Relaxed structures from a DFT study of Si on P's site at the P core of the Lomer edge dislocation in GaP (F-43m)

They can include metastable forms and reference structures, such as a clean host or a free molecule. Learned potentials proposed many of the starting structures, and made any amorphous part.

The defect in the dipole's cell (Ga280P279Si, charge +1), relaxed in r2SCAN:
560
Lattice="19.1433 -19.3605 -1.9294 19.1434 19.3605 1.9258 0 0 15.4207" pbc="T T T"
Ga 19.165 -17.302 -0.006
P 17.364 -15.863 -0.007
P 21.183 -15.921 -0.008
Ga 19.664 -11.773 -0.008
Ga 23.501 -11.811 -0.007
Ga 15.914 -11.669 -0.007
Ga 12.148 -11.506 -0.004
P 25.496 -10.465 -0.005
P 21.6 -10.392 -0.007
P 14.079 -10.256 -0.006
P 17.824 -10.334 -0.008
P 10.207 -10.249 -0.002
Ga 8.282 -6.415 0.001
Ga 12.126 -6.413 -0.005
Ga 15.885 -6.305 -0.009
Ga 19.608 -6.224 -0.006
Ga 23.464 -6.212 -0.005
Ga 27.392 -6.135 -0.011
Ga 31.318 -6.129 -0.005
P 10.205 -5.166 -0.001
P 6.451 -5.021 0.004
P 13.959 -5.019 -0.006
P 17.669 -4.839 -0.005
P 21.478 -4.829 -0.004
P 25.362 -4.776 -0.002
P 33.354 -4.799 -0.006
P 29.339 -4.676 0.003
Ga 8.988 -1.197 0.001
Ga 11.417 -1.198 -0.003
Ga 5.313 -0.79 0
Ga 15.099 -0.792 -0.003
Ga 1.456 -0.712 0
Ga 18.956 -0.715 -0.002
Ga 22.842 -0.67 -0.001
Ga 35.85 -0.672 0.005
Ga 26.796 -0.583 0.006
Ga 31.913 -0.584 0.011
P 18.78 -18.645 1.921
Ga 21.4 -14.555 1.92
Ga 17.586 -14.507 1.92
P 23.41 -13.209 1.92
P 19.545 -13.138 1.92
P 15.836 -12.991 1.921
Ga 10.206 -8.961 1.925
Ga 14.077 -8.965 1.921
Ga 17.835 -8.995 1.919
Ga 21.611 -9.002 1.921
Ga 25.496 -9.029 1.923
P 8.269 -7.702 1.929
P 12.144 -7.701 1.923
P 15.952 -7.62 1.92
P 19.7 -7.592 1.921
P 23.539 -7.617 1.923
P 27.42 -7.571 1.924
Ga 10.2 -3.892 1.926
Ga 6.562 -3.713 1.932
Ga 13.846 -3.711 1.919
Ga 17.477 -3.484 1.923
Ga 21.293 -3.453 1.924
Ga 25.227 -3.37 1.924
Ga 33.439 -3.382 1.922
Ga 29.398 -3.198 1.92
P 8.45 -2.437 1.927
P 11.957 -2.439 1.927
P 4.908 -2.127 1.927
P 15.505 -2.128 1.925
P 19.29 -2.063 1.926
P 23.143 -2.033 1.925
P 35.551 -2.044 1.923
P 27.141 -1.941 1.925
Si 31.533 -1.938 1.923
Ga 7.864 1.828 1.925
Ga 12.548 1.825 1.928
Ga 3.885 2.012 1.924
Ga 16.528 2.009 1.928
Ga 20.393 2.057 1.928
Ga 24.182 2.117 1.927
Ga 34.526 2.114 1.922
Ga 27.707 2.575 1.924
Ga 31.001 2.562 1.923
P 10.208 2.976 1.926
P 5.993 3.322 1.922
P 14.421 3.318 1.93
P 18.375 3.436 1.93
P 22.198 3.492 1.929
P 25.762 3.774 1.926
P 32.942 3.772 1.922
P 29.357 4.123 1.925
Ga 8.273 7.411 1.925
Ga 12.144 7.41 1.927
Ga 16.057 7.547 1.929
Ga 19.896 7.582 1.93
Ga 23.644 7.69 1.929
Ga 27.41 7.856 1.926
P 10.208 8.873 1.926
P 14.063 8.893 1.928
P 17.961 8.96 1.929
P 21.734 9.023 1.93
P 25.478 9.104 1.929
Ga 16.097 13.134 1.918
Ga 19.947 13.135 1.928
Ga 23.669 13.053 1.931
P 18.078 14.528 1.927
P 21.887 14.52 1.928
Ga 19.164 -17.302 3.847
P 21.182 -15.921 3.847
Ga 19.664 -11.773 3.847
Ga 23.501 -11.811 3.848
Ga 15.914 -11.669 3.848
P 21.6 -10.392 3.848
P 14.079 -10.255 3.849
P 17.824 -10.334 3.847
Ga 12.126 -6.413 3.85
Ga 15.885 -6.305 3.846
Ga 19.608 -6.224 3.849
P 13.959 -5.019 3.849
P 25.363 -4.776 3.85
P 29.341 -4.672 3.842
Ga 35.852 -0.672 3.841
Ga 26.798 -0.581 3.844
Ga 31.91 -0.59 3.84
Ga 33.043 5.09 3.848
P 17.366 -15.859 3.852
Ga 12.148 -11.504 3.851
P 25.496 -10.465 3.85
P 10.207 -10.248 3.853
Ga 8.282 -6.415 3.856
Ga 23.465 -6.211 3.851
Ga 27.395 -6.132 3.857
Ga 31.318 -6.127 3.855
P 10.205 -5.166 3.854
P 6.451 -5.021 3.859
P 17.669 -4.839 3.85
P 21.478 -4.829 3.851
P 33.353 -4.797 3.854
Ga 8.988 -1.197 3.857
Ga 11.417 -1.198 3.853
Ga 5.314 -0.79 3.855
Ga 15.099 -0.792 3.852
Ga 1.457 -0.712 3.852
Ga 18.956 -0.715 3.853
Ga 22.842 -0.67 3.852
P 7.421 0.506 3.851
P 12.994 0.502 3.857
P 3.513 0.667 3.851
P 16.902 0.664 3.856
P 20.777 0.714 3.855
P 24.664 0.788 3.854
P 34.044 0.8 3.859
P 28.236 1.303 3.856
P 30.475 1.307 3.869
Ga 10.208 4.449 3.854
Ga 6.158 4.71 3.851
Ga 14.256 4.707 3.857
Ga 18.158 4.803 3.857
Ga 21.976 4.849 3.857
Ga 25.661 5.093 3.854
Ga 29.351 5.367 3.851
P 8.251 5.962 3.853
P 12.165 5.96 3.855
P 16.148 6.147 3.857
P 20.016 6.215 3.858
P 23.723 6.368 3.856
P 27.419 6.578 3.853
P 31.284 6.577 3.85
Ga 10.21 10.324 3.854
Ga 14.067 10.331 3.855
Ga 17.948 10.353 3.857
Ga 21.721 10.363 3.858
Ga 25.478 10.395 3.856
P 16.024 11.737 3.855
P 23.603 11.739 3.858
P 12.14 11.788 3.855
P 19.858 11.765 3.856
Ga 18.26 15.912 3.853
Ga 22.08 15.877 3.855
P 20.269 17.297 3.852
P 18.776 -18.646 5.776
Ga 21.399 -14.556 5.775
Ga 17.586 -14.505 5.777
P 23.41 -13.21 5.775
P 19.545 -13.137 5.776
P 15.837 -12.988 5.777
Ga 10.206 -8.96 5.78
Ga 14.077 -8.964 5.775
Ga 17.835 -8.995 5.774
Ga 21.611 -9.002 5.776
Ga 25.492 -9.033 5.78
P 8.269 -7.701 5.784
P 12.144 -7.7 5.778
P 15.953 -7.619 5.775
P 19.7 -7.592 5.777
P 23.538 -7.617 5.778
P 27.418 -7.577 5.781
Ga 10.199 -3.892 5.781
Ga 6.559 -3.713 5.788
Ga 13.847 -3.71 5.775
Ga 17.48 -3.484 5.778
Ga 21.301 -3.454 5.778
Ga 25.241 -3.375 5.776
Ga 33.459 -3.382 5.77
Ga 29.374 -3.24 5.77
P 8.448 -2.437 5.783
P 11.956 -2.439 5.782
P 4.904 -2.128 5.782
P 15.507 -2.128 5.78
P 19.295 -2.064 5.78
P 23.155 -2.033 5.78
P 35.543 -2.034 5.774
P 27.164 -1.931 5.777
P 31.547 -1.921 5.798
Ga 7.863 1.828 5.78
Ga 12.548 1.825 5.783
Ga 3.885 2.012 5.779
Ga 16.528 2.009 5.783
Ga 20.392 2.057 5.783
Ga 24.18 2.116 5.78
Ga 34.531 2.122 5.77
Ga 27.7 2.578 5.779
Ga 30.996 2.588 5.779
P 10.208 2.975 5.781
P 5.993 3.322 5.777
P 14.421 3.318 5.785
P 18.375 3.436 5.785
P 22.197 3.492 5.784
P 25.757 3.777 5.783
P 32.945 3.778 5.78
P 29.344 4.134 5.786
Ga 8.273 7.411 5.78
Ga 12.144 7.411 5.782
Ga 16.057 7.547 5.785
Ga 19.896 7.582 5.786
Ga 23.644 7.69 5.784
Ga 27.41 7.857 5.781
P 10.208 8.873 5.781
P 14.063 8.893 5.783
P 17.961 8.961 5.785
P 21.734 9.024 5.786
P 25.478 9.105 5.784
Ga 16.096 13.136 5.792
Ga 19.946 13.136 5.784
Ga 23.668 13.054 5.786
P 18.078 14.529 5.78
P 21.886 14.52 5.782
Ga 19.162 -17.304 7.705
P 17.361 -15.864 7.703
P 21.18 -15.922 7.702
Ga 19.665 -11.771 7.702
Ga 23.5 -11.813 7.704
Ga 15.915 -11.666 7.703
Ga 12.148 -11.5 7.706
P 25.495 -10.467 7.706
P 21.601 -10.392 7.703
P 14.08 -10.253 7.704
P 17.825 -10.332 7.702
P 10.206 -10.246 7.709
Ga 8.282 -6.414 7.712
Ga 12.126 -6.413 7.705
Ga 15.885 -6.305 7.702
Ga 19.609 -6.224 7.704
Ga 23.465 -6.212 7.705
Ga 27.389 -6.136 7.705
Ga 31.321 -6.138 7.707
P 10.205 -5.166 7.709
P 6.45 -5.021 7.714
P 13.959 -5.019 7.704
P 17.67 -4.839 7.705
P 21.48 -4.828 7.706
P 25.365 -4.774 7.705
P 33.341 -4.779 7.705
P 29.353 -4.667 7.706
Ga 8.988 -1.197 7.712
Ga 11.416 -1.197 7.708
Ga 5.31 -0.791 7.71
Ga 15.1 -0.792 7.707
Ga 1.453 -0.715 7.707
Ga 18.958 -0.716 7.708
Ga 22.845 -0.672 7.707
Ga 35.853 -0.674 7.701
Ga 26.797 -0.582 7.703
Ga 31.911 -0.586 7.713
P 7.418 0.505 7.706
P 12.994 0.501 7.712
P 3.509 0.666 7.706
P 16.903 0.663 7.711
P 20.779 0.713 7.71
P 24.666 0.787 7.709
P 34.038 0.791 7.703
P 28.232 1.3 7.708
P 30.473 1.298 7.706
Ga 10.207 4.448 7.709
Ga 6.157 4.709 7.706
Ga 14.256 4.706 7.712
Ga 18.158 4.802 7.712
Ga 21.976 4.849 7.712
Ga 25.659 5.095 7.71
Ga 33.043 5.096 7.704
Ga 29.348 5.375 7.711
P 8.25 5.961 7.707
P 12.165 5.959 7.71
P 16.148 6.146 7.712
P 20.016 6.215 7.713
P 23.721 6.369 7.712
P 27.415 6.583 7.711
P 31.283 6.58 7.706
Ga 10.209 10.319 7.71
Ga 14.067 10.327 7.712
Ga 17.951 10.348 7.716
Ga 21.721 10.363 7.714
Ga 25.478 10.396 7.711
P 16.027 11.728 7.716
P 23.603 11.739 7.713
P 12.139 11.784 7.709
P 19.858 11.765 7.712
Ga 18.253 15.906 7.705
Ga 22.073 15.877 7.71
P 20.26 17.297 7.706
P 18.776 -18.646 9.634
Ga 21.398 -14.557 9.63
Ga 17.586 -14.505 9.629
P 23.409 -13.211 9.63
P 19.545 -13.138 9.629
P 15.837 -12.988 9.63
Ga 10.206 -8.96 9.637
Ga 14.077 -8.964 9.632
Ga 17.835 -8.995 9.63
Ga 21.611 -9.002 9.631
Ga 25.493 -9.033 9.633
P 8.269 -7.701 9.64
P 12.144 -7.7 9.634
P 15.953 -7.619 9.63
P 19.7 -7.591 9.632
P 23.539 -7.617 9.633
P 27.421 -7.574 9.634
Ga 10.199 -3.892 9.636
Ga 6.559 -3.713 9.643
Ga 13.847 -3.71 9.63
Ga 17.481 -3.485 9.633
Ga 21.301 -3.455 9.634
Ga 25.238 -3.377 9.634
Ga 33.467 -3.383 9.635
Ga 29.36 -3.238 9.635
P 8.448 -2.437 9.638
P 11.957 -2.439 9.637
P 4.903 -2.128 9.637
P 15.507 -2.128 9.636
P 19.295 -2.064 9.636
P 23.155 -2.033 9.636
P 35.545 -2.033 9.633
P 27.162 -1.93 9.635
P 31.545 -1.932 9.636
Ga 7.862 1.827 9.635
Ga 12.548 1.824 9.638
Ga 3.882 2.011 9.634
Ga 16.529 2.008 9.638
Ga 20.394 2.056 9.638
Ga 24.183 2.115 9.637
Ga 34.522 2.115 9.631
Ga 27.703 2.575 9.636
Ga 31 2.576 9.633
P 10.207 2.974 9.636
P 5.991 3.321 9.632
P 14.422 3.317 9.64
P 18.376 3.435 9.64
P 22.199 3.49 9.639
P 25.76 3.775 9.637
P 32.943 3.777 9.632
P 29.351 4.127 9.634
Ga 8.272 7.409 9.636
Ga 12.143 7.407 9.638
Ga 16.057 7.545 9.64
Ga 19.897 7.58 9.642
Ga 23.643 7.691 9.64
Ga 27.406 7.863 9.636
P 10.208 8.87 9.637
P 14.063 8.891 9.639
P 17.962 8.957 9.642
P 21.733 9.024 9.641
P 25.475 9.108 9.639
Ga 16.095 13.143 9.637
Ga 19.946 13.135 9.638
Ga 23.667 13.053 9.642
P 18.077 14.53 9.636
P 21.885 14.52 9.638
Ga 19.164 -17.303 11.563
P 17.367 -15.858 11.556
P 21.182 -15.921 11.558
Ga 19.664 -11.773 11.557
Ga 23.5 -11.813 11.558
Ga 15.914 -11.669 11.559
Ga 12.148 -11.504 11.562
P 25.495 -10.468 11.559
P 21.6 -10.393 11.558
P 14.079 -10.255 11.559
P 17.824 -10.334 11.558
P 10.207 -10.248 11.564
Ga 8.282 -6.414 11.567
Ga 12.126 -6.413 11.561
Ga 15.885 -6.305 11.557
Ga 19.609 -6.224 11.56
Ga 23.465 -6.212 11.561
Ga 27.389 -6.136 11.562
Ga 31.321 -6.137 11.563
P 10.205 -5.166 11.565
P 6.45 -5.021 11.57
P 13.959 -5.019 11.559
P 17.67 -4.839 11.561
P 21.48 -4.828 11.562
P 25.365 -4.775 11.563
P 33.341 -4.779 11.564
P 29.353 -4.667 11.564
Ga 8.988 -1.197 11.567
Ga 11.416 -1.197 11.563
Ga 5.31 -0.791 11.566
Ga 15.1 -0.792 11.562
Ga 1.453 -0.715 11.565
Ga 18.958 -0.715 11.564
Ga 22.845 -0.672 11.564
Ga 35.853 -0.674 11.565
Ga 26.797 -0.582 11.567
Ga 31.91 -0.587 11.559
P 7.418 0.505 11.562
P 12.994 0.501 11.567
P 3.509 0.666 11.562
P 16.903 0.663 11.566
P 20.779 0.713 11.565
P 24.666 0.786 11.565
P 34.038 0.792 11.561
P 28.234 1.299 11.563
P 30.475 1.299 11.561
Ga 10.207 4.446 11.564
Ga 6.156 4.708 11.561
Ga 14.256 4.705 11.567
Ga 18.159 4.801 11.567
Ga 21.977 4.847 11.567
Ga 25.66 5.094 11.565
Ga 33.043 5.097 11.558
Ga 29.348 5.376 11.558
P 8.25 5.959 11.562
P 12.165 5.957 11.565
P 16.148 6.145 11.568
P 20.018 6.212 11.568
P 23.722 6.368 11.567
P 27.415 6.583 11.561
P 31.283 6.58 11.558
Ga 10.209 10.318 11.564
Ga 14.068 10.325 11.565
Ga 17.949 10.352 11.567
Ga 21.721 10.363 11.569
Ga 25.477 10.396 11.568
P 16.022 11.737 11.565
P 23.602 11.74 11.569
P 12.14 11.785 11.564
P 19.857 11.766 11.567
Ga 18.254 15.905 11.564
Ga 22.073 15.876 11.566
P 20.259 17.297 11.562
P 18.779 -18.646 13.489
Ga 21.4 -14.555 13.486
Ga 17.586 -14.507 13.487
P 23.41 -13.209 13.486
P 19.545 -13.138 13.485
P 15.836 -12.99 13.487
Ga 10.207 -8.961 13.492
Ga 14.077 -8.965 13.487
Ga 17.835 -8.996 13.485
Ga 21.61 -9.003 13.486
Ga 25.491 -9.034 13.486
P 8.269 -7.702 13.494
P 12.144 -7.701 13.488
P 15.952 -7.62 13.485
P 19.699 -7.592 13.487
P 23.538 -7.618 13.488
P 27.417 -7.579 13.486
Ga 10.199 -3.891 13.492
Ga 6.559 -3.713 13.498
Ga 13.846 -3.71 13.485
Ga 17.48 -3.484 13.488
Ga 21.301 -3.454 13.49
Ga 25.24 -3.376 13.493
Ga 33.457 -3.382 13.499
Ga 29.374 -3.239 13.499
P 8.448 -2.437 13.493
P 11.957 -2.438 13.492
P 4.904 -2.127 13.493
P 15.507 -2.128 13.491
P 19.295 -2.064 13.491
P 23.154 -2.033 13.492
P 35.542 -2.034 13.492
P 27.163 -1.932 13.494
P 31.546 -1.92 13.477
Ga 7.863 1.827 13.49
Ga 12.547 1.824 13.493
Ga 3.884 2.011 13.489
Ga 16.528 2.009 13.494
Ga 20.393 2.057 13.493
Ga 24.181 2.116 13.494
Ga 34.532 2.124 13.491
Ga 27.703 2.575 13.493
Ga 30.997 2.591 13.486
P 10.208 2.974 13.492
P 5.992 3.322 13.488
P 14.421 3.317 13.495
P 18.376 3.435 13.495
P 22.198 3.491 13.495
P 25.76 3.775 13.491
P 32.946 3.781 13.483
P 29.344 4.135 13.483
Ga 8.272 7.408 13.49
Ga 12.144 7.407 13.492
Ga 16.058 7.544 13.494
Ga 19.897 7.58 13.494
Ga 23.644 7.69 13.495
Ga 27.41 7.856 13.492
P 10.208 8.87 13.491
P 14.063 8.89 13.492
P 17.963 8.957 13.492
P 21.734 9.023 13.496
P 25.478 9.104 13.495
Ga 16.095 13.143 13.493
Ga 19.946 13.135 13.495
Ga 23.667 13.054 13.497
P 18.076 14.53 13.493
P 21.884 14.52 13.494
P 7.42 0.506 15.417
P 12.994 0.502 15.422
P 3.512 0.667 15.417
P 16.902 0.664 15.421
P 20.777 0.714 15.421
P 24.664 0.788 15.42
P 34.044 0.803 15.403
P 28.239 1.299 15.416
P 30.477 1.311 15.396
Ga 10.208 4.448 15.419
Ga 6.157 4.71 15.416
Ga 14.256 4.706 15.422
Ga 18.158 4.802 15.423
Ga 21.976 4.849 15.422
Ga 25.661 5.093 15.42
Ga 33.043 5.091 15.416
Ga 29.352 5.366 15.418
P 8.251 5.961 15.418
P 12.165 5.959 15.421
P 16.148 6.146 15.423
P 20.016 6.215 15.423
P 23.723 6.368 15.422
P 27.419 6.577 15.42
P 31.284 6.577 15.415
Ga 10.209 10.319 15.417
Ga 14.067 10.326 15.419
Ga 17.952 10.347 15.418
Ga 21.722 10.362 15.424
Ga 25.478 10.395 15.422
P 16.028 11.728 15.414
P 23.603 11.738 15.424
P 12.139 11.784 15.419
P 19.858 11.764 15.421
Ga 18.252 15.906 15.423
Ga 22.073 15.877 15.422
P 20.259 17.297 15.419
